Q: What does r²SCAN+rVV10 give for the etch step (*O)SiF3 + H(g) → *O• + SiHF3(g) (H• breaking the last Si-O back bond, from the Si side; once the site has reacted with 2 HF) on α-cristobalite SiO2(101) at a surface fluorine density of 4.9 nm⁻² (1.63 nm² surface cell)?
A: The Si-H distance at the transition state (a bond that the reaction forms) is 1.50 Å, the Si-O distance at the transition state (a bond that the reaction breaks) is 1.93 Å and the lower bound on the transition state's imaginary frequency is 415 cm-1.